A freestanding sheet of CdBr2 (cadmium dibromide) was studied in PBE, where its electron affinity equals 4.08 eV.
A freestanding sheet of Bi2SbAsSe3Te3 (-1% in-plane biaxial strain) was studied in PBEsol (remark: doubtful), where its electron affinity equals 4.65 eV.
Within LDA, a freestanding sheet of AlSe (aluminium monoselenide) is found to have an electron affinity of 3.79 eV.
Within HSEsol, a freestanding sheet of ordered InTe0.5Se0.5 (+2.25% in-plane biaxial strain) (remark: doubtful) is found to have an electron affinity of 4.33 eV.
A sheet of Sb2SSeI2 was studied in PBE+D3(BJ), where its electron affinity equals 4.34 eV.
Within rSCAN, a freestanding sheet of MoSe2 (molybdenum(IV) selenide) is found to have an electron affinity of 4.08 eV.
A freestanding sheet of Bi2As2SeTe2S3 (cell parameters taken from Bi2Sb2SeTe2S3) was studied in PBE0@PBE (remark: doubtful), where its electron affinity equals 4.80 eV.
Within LDA, a freestanding sheet of ordered PbS0.5Se0.5 (+1% in-plane biaxial strain) is found to have an electron affinity of 3.39 eV.
A freestanding sheet of HfTi2Se6 (uniaxial strain of +2.4% in the sheet plane, transverse to the shortest primitive vector) was studied in HSEsol (remark: doubtful: the step to a band edge, which was taken from another method's bands, may not hold here), where its electron affinity equals 5.17 eV.
A freestanding sheet of AlIn4GaS6 was studied in PBE (remark: doubtful), where its electron affinity equals 4.36 eV.
Within AM05, a freestanding sheet of VReS4 (+1% in-plane biaxial strain) is found to have an electron affinity of 4.56 eV.
A freestanding sheet of GaS (gallium monosulfide) was studied in rSCAN, where its electron affinity equals 3.57 eV.
Within PBE, a freestanding sheet of GeSb2Te4 (GST-124) (+1% uniaxial strain along the shortest lattice vector) (remark: doubtful) is found to have an electron affinity of 4.31 eV.
A sheet of In3GaTe4 was studied in PBEsol (remark: doubtful), where its electron affinity equals 4.02 eV.
Within LDA, a sheet of SnO2 is found to have an electron affinity of 5.98 eV.
Within r²SCAN, a freestanding sheet of MoSeTe (+4.8% in-plane biaxial strain) (remark: doubtful) is found to have an electron affinity of 4.98 eV.
A freestanding sheet of CdTeMoO6 (+1% in-plane biaxial strain) was studied in PBE, where its electron affinity equals 4.58 eV.
A freestanding sheet of Bi2Sb4Se6Te3 (+2.4% in-plane biaxial strain) was studied in HSE06@PBE, where its electron affinity equals 4.92 eV.
A freestanding sheet of CaSn3O4 was studied in PBE (remark: doubtful), where its electron affinity equals 1.86 eV.
Within PBE0@PBE, a sheet of BiSbSeTe2 (-3% biaxial strain in its plane) (remark: doubtful) is found to have an electron affinity of 3.44 eV.
A freestanding sheet of ordered InSe0.5S0.5 was studied in PBEsol+D3(BJ) (remark: doubtful), where its electron affinity equals 4.82 eV.
Within rev-vdW-DF2, a freestanding sheet of InS (indium(II) sulfide) is found to have an electron affinity of 4.97 eV.
A sheet of InSbSeTe2 was studied in PBE (remark: doubtful), where its electron affinity equals 4.36 eV.
A freestanding sheet of ordered SnS0.5Se1.5 was studied in PBE (remark: doubtful), where its electron affinity equals 5.23 eV.